Calculated properties

With PBE0-D3(BJ)//ωB97X-D3(BJ), we obtain for the gas-phase ligand exchange SiH2Cl2 + SiH2Cl2 → SiHCl3 + SiH3Cl (remark: not checked against measurements) a ΔH_r(T = 298 K) of 0.0 kJ mol⁻¹.